Si diffusion in bulk fcc Cu / PBEsol (remark: the same calculation in r2SCAN missed its lab check) / migration barrier of the pair of substitutional Si and a vacancy on Cu sites: 0.73 eV